According to PBEsol, ordered Cs0.5Na0.5MgP (P4mm, no. 99) has a mean electron effective mass of 0.19 electron masses.